Computed values

Crystal & Symmetry & Method & Result & measured \\
\hline
P in +2% strained Si(001) in the presence of Cl (Δμ = −0.57 eV) & - & DFT-r2SCAN & surface energy per unit area 0.968 J m-2; chemical potential for surface clearing -1.01 eV; distance in chemical potential to a phase boundary 0.44 eV & - \\
Si in −1% strained Ge(001) in the presence of Sb (Δμ = −0.05 eV) & - & LDA & surface energy per unit area 0.433 J m-2; mean surface stress 0.187 N/m; distance in chemical potential to a phase boundary 0.62 eV; energy of segregation 0.0571 eV & - \\
rocksalt ThS & - & r2SCAN, for its lowest face & E$_{surf}$ 0.95 J m-2; work function 2.04 eV & work function = 3.4 eV (Richardson constant 100 A/cm2K2) \\
strontium zirconium nitride (SrZrN$_{2}$) & R$\bar{3}$m & r2SCAN, for its lowest face & E$_{surf}$ 0.78 J m-2; E$_{vac}$ − E$_{VBM}$ for this surface 2.98 eV & - \\